First-principles data

formula, space group, functional, remark, mixing enthalpy with respect to R3m GaAlSb2 and R3m GaAlAs2 [meV/atom]
Al4AsGa4Sb7, R3m, LDA, doubtful: it includes the strain energy of another functional's geometry, 9.156